PBEsol predicts that Sc3As2 [Pnma, no. 62] (structure optimized with r2SCAN, axes chosen so that c > a > b) has a ρλ along the a axis at constant λ of 62.5 ×10⁻¹⁶ Ω m², a b-axis ρ₀λ figure of merit in the constant-mean-free-path approximation of 17.7 ×10⁻¹⁶ Ω m², a ρ₀λ product along c (constant mean free path approximation) of 61.0 ×10⁻¹⁶ Ω m² and a constant-mean-free-path ρλ (harmonic mean over the three principal axes) of 33.7 ×10⁻¹⁶ Ω m².